First-principles data

[DFT-HSE06] layered LiRhO2 [R-3m], Na substituting for Li, 1 in 13: computed widest gap near the Fermi level = 3.339 eV, computed gap between filled and empty levels = 3.339 eV
[r2SCAN+D3(BJ)-ATM] Al2Ga3In2Sb7 [Imm2], neutral antisite indium on the aluminum sublattice (site 2 of 2), periodic cell with 28 atoms: computed widest gap near the Fermi level = 0.575 eV, computed gap between filled and empty levels = 0.575 eV
[DFT-HSE06] Al2Se3 [I41md]: computed widest gap near the Fermi level = 3.534 eV, computed gap between filled and empty levels = 3.534 eV [measured: Al2Se3 (defect wurtzite, P63mc): band gap 3.1 eV (300 K)]
[DFT-HSE06] Ga3Cs2 [Fmmm], neutral fluorine at an interstitial site, periodic cell with 30 atoms: computed widest gap near the Fermi level = 0.412 eV, computed gap between filled and empty levels = 0.000 eV
[DFT-r2SCAN] Zn2CdMgO4 [P-42m]: computed widest gap near the Fermi level = 1.289 eV, computed gap between filled and empty levels = 1.289 eV
[HSEsol] InZn3AgS5 [P1], selenium at the sulfur position (site 2 of 10), 1 of 20 replaced: computed widest gap near the Fermi level = 2.241 eV, computed gap between filled and empty levels = 2.241 eV
[DFT-HSE06] Zr2N2O [C2/m], neutral Zr vacancy (6-fold site), 30-atom cell: computed widest gap near the Fermi level = 0.921 eV, computed gap between filled and empty levels = 0.368 eV, net spin moment of the cell = 4 μB, largest spin moment on one atom = 0.758 μB
[WC] CaWO4 [I41/a], Hf substituting for Ca, 25% Hf (remark: doubtful: the moment doesn't fit the electron count, so bands are partly filled on this k-mesh): computed widest gap near the Fermi level = 3.072 eV, computed gap between filled and empty levels = 0.000 eV